Task: estimate the r2SCAN meta-GGA result for Mg in Mo at 450 K.
Answer: GB segregation free energy -0.567 eV, GB segregation energy at the energetically preferred site -0.678 eV and volume misfit of the solute atom 0.702 Å^3

Q: What does r2SCAN with HSE06 band edges give for the crystalline HfTaC2/Al2O3 interface (remark: a learned potential made the glass; doubtful)?
A: The Schottky barrier height for holes is 4.651 eV.

Q: What does r2SCAN+rVV10 give for R-3m LiPb (11-20) deposited on Immm K2PtS2 (011)?
A: The shortest nearest-neighbor distance across the interface is 2.45 Å and the interface dipole potential step ΔV is 1.58 eV.

Task: estimate the r2SCAN+rVV10 result for P-4m2 InGaAs2(112) [zincblende (110)] on Fd-3m Ge(110), fit 3 (remark: not checked against measurements).
Answer: valence band lineup (InGaAs2 measured from Ge) -0.40 eV and conduction band lineup (InGaAs2 measured from Ge) -0.53 eV

Task: estimate the r2SCAN+rVV10 result for a Cu (111)/B-ended ScB2 (11−21) (aluminium diboride type) stack.
Answer: ideal work of separation (W_sep) 3.72 J m-2, effective work of adhesion min(W_sep, 2γ_metal) 3.71 J m-2, equilibrium contact angle 0 degrees and separation between the metal and substrate slabs 1.43 Å

Q: What does r2SCAN meta-GGA give for the crystalline Ir3Nb/ZrO2 interface, interfacial oxygen 4.5 nm⁻² (remark: a learned potential made the glass; this method failed its lab check)?
A: The WF_eff is 4.793 eV.

Task: estimate the r2SCAN with HSE06 band edges result for the largely disordered Ba/HfO2 interface, interfacial oxygen 2 nm⁻² (remark: a learned potential made the glass; doubtful).
Answer: Schottky barrier height for holes 4.62 eV

Task: estimate the r2SCAN with hybrid band edges result for Hf0.8Ba0.2O1.8/GaN (remark: a learned potential made the glass).
Answer: valence band lineup (GaN measured from Hf0.8Ba0.2O1.8) 1.058 eV